First-principles data

## Ta2WMo3C6 (Cm), +4.5% uniaxial strain along [001]
PBE results
volume: 11.0 Å³ per atom

## LiFeZr2O6 (lithium iron zirconium oxide) (Pmm2), at 8 gigapascals
r2SCAN results
lattice constant a: 3.439 Å
lattice constant b: 8.697 Å
lattice constant c: 3.970 Å
density: 4.771 g/cm³
mean distance to the nearest neighbour: 1.985 Å
mean distance from the Zr site to its 6 nearest neighbours: 2.146 Å

## ordered W0.5Mo0.5Te2 (Pmma), +1% axial strain along [001] at fixed cross-section
rVV10 results
mean distance to the nearest neighbour: 2.768 Å
shortest distance from Mo to its first shell of neighbours: 2.767 Å
longest distance from Mo to its first shell of neighbours: 2.777 Å

## TiO2-II (Pbcn), -1% uniaxial strain along [001]
PBEsol results
longest distance from Ti to its first shell of neighbours: 2.092 Å
mean transverse strain: 0.336 %

## ZrTiSi2 (Pmn21), -1% biaxial strain in the (001) plane
PBE results
longest distance from Si to its first shell of neighbours: 2.940 Å
strain normal to the (001) plane: 0.521 %

## CSiO4 (I41md), +2.4% strain applied along the [110] axis
mBJ results
mean electron mass: 0.49 electron masses

## TaW (Amm2)
PBEsol results
remark: doubtful: it includes the strain energy of another functional's geometry
energy of formation: -0.06 eV per atom

## PtNi3Si4 (platinum nickel silicide) (R3)
LDA results
volume: 11.8 Å³ per atom

## Pt3Hg3Mg2 (Pm)
PBE results
volume: 19.4 Å³ per atom

## ordered In1.5Ga0.5O3 (R3), +1.2% strain applied along the [0001] axis
PBE results
mean transverse strain: -0.281 %

## InBAl4N6 (Cm)
PBEsol results
theoretical band gap: 2.36 eV

## Sb2Te3 (Immm)
PBE results
density of states within about 0.2 eV of the Fermi level: 0.652 states/eV per atom

## TiNiSi2 (titanium nickel silicide) (Pmn21)
AM05 results
theoretical band gap: 0.00 eV

## NiB (nickel boride) (P63/mmc), +3% biaxial strain parallel to (0001)
PBEsol results
strain normal to the (0001) plane: -3.057 %

## Li2CoMn3O8 (lithium cobalt manganese oxide) (R3m), +1% equibiaxial strain in (0001), other strain components zero
PBEsol results
largest spin moment on one atom: 2.407 μB
energy relative to the unstrained cell: 2.156 meV/atom
mean in-plane stress, positive in tension: 3.702 GPa

## MgHfSi2O7 (C2), -1.2% biaxial strain parallel to (010)
PET-MAD-S 1.6 (machine-learned potential) results
energy relative to the unstrained cell: 2.618 meV/atom
mean in-plane stress, positive in tension: -3.095 GPa

## LaLuTa2O8 (lanthanum lutetium tantalum oxide) (P2)
HSE06@PBE results
theoretical smallest direct gap: 6.111 eV

## KCa4AsO3 (P-6m2)
mBJ results
mean electron mass: 0.72 electron masses

## Cu2HgBr4 (copper mercury bromide) (I-42m)
PET-OMAD-S (machine-learned potential) results
volume: 26.5 Å³ per atom

## ZrSnS4 (P-3m1)
PET-OMat-S (machine-learned potential) results
remark: doubtful: it includes the strain energy of another functional's geometry
energy of formation: -0.96 eV per atom

## PtHg2 intermetallic (P4/mmm), +3% strain applied along the [110] axis
r2SCAN results
remark: without LO-TO splitting
top optical phonon: 160 cm⁻¹

## AuAg3In2 (P-6m2), +1.2% biaxial strain in the (0001) plane
MACE-MPA-0 (machine-learned potential) results
volume: 20.1 Å³ per atom

## ordered AlAs0.5Sb0.5 (P3m1), -1% strain applied along the [1-100] axis
LDA results
remark: without LO-TO splitting
top optical phonon: 368 cm⁻¹

## Ti3VO8 (titanium vanadium oxide) (C222)
PBEsol results
lattice constant a: 5.331 Å
lattice constant b: 9.465 Å
lattice constant c: 5.333 Å
density: 3.981 g/cm³
mean distance to the nearest neighbour: 1.919 Å
shortest distance from V to its first shell of neighbours: 1.903 Å

## Pt3NiSi4 (platinum nickel silicide) (Pmc21), +1.5% biaxial strain parallel to (001)
PBE results
density of states within about 0.4 eV of the Fermi level: 0.302 states/eV per atom
mean in-plane stress, positive in tension: 3.341 GPa

## HfPtGe2 (Pmn21), -2% biaxial strain in the (001) plane
r2SCAN results
lattice constant a: 3.728 Å
lattice constant b: 5.685 Å
lattice constant c: 6.603 Å
density: 12.31 g/cm³
mean distance to the nearest neighbour: 2.618 Å
shortest distance from Ge to its first shell of neighbours: 2.594 Å

## Li2NiTa2O7 (Cmcm)
PBE+U results
lattice constant a: 18.25 Å
lattice constant b: 5.299 Å
lattice constant c: 5.637 Å

## ordered Ge0.25Si0.75O2 (Immm), -1.5% strain applied along the [010] axis
rigid-ion Morse (force field) results
energy relative to the unstrained cell: 2.243 meV/atom
uniaxial stress, positive in tension: -5.645 GPa

## Ti2CN (R-3m)
PET-OMat-S (machine-learned potential) results
volume: 9.9 Å³ per atom

## ordered WSnSe0.5Te3.5 (P3m1)
vdW-DF2 results
density of states within about 0.4 eV of the Fermi level: 0.404 states/eV per atom

## WC-type TaN
PBEsol results
elastic constant C33: 858.5 GPa
elastic constant C44: 255.3 GPa

## ordered Si0.5Sn0.5 (Pmma), -2.4% biaxial strain parallel to (001)
PET-MAD-S 1.6 (machine-learned potential) results
energy relative to the unstrained cell: 9.613 meV/atom
mean in-plane stress, positive in tension: -2.386 GPa